crystal	symmetry	case	method	result
SrAu4Tl	F-43m	-	r2SCAN meta-GGA	volume 22 Å3/atom
Rb2LiGaF6	R-3m	temperature: 300	Boltzmann equation in PET-MAD, on a structure that the potential relaxed and DFT didn't	directionally averaged lattice contribution to the thermal conductivity at room temperature (MLFF + BTE) 1.38 W m-1 K-1; highest principal lattice thermal conductivity at room temperature from the Peierls–Boltzmann equation with a machine-learned force field 1.42 W m-1 K-1; LTC in the most thermally resistive direction at room temperature from the phonon Boltzmann equation with MLIP force constants 1.30 W m-1 K-1; ratio of maximum to minimum directional lattice thermal conductivity at room temperature from the Boltzmann transport equation with a machine learning interatomic potential 1.09; MLIP-BTE average κ_lat at room temperature with no isotope scattering 1.38 W m-1 K-1; avg. phonon linewidth/frequency (300 K, BTE, ML potential) 7.5 %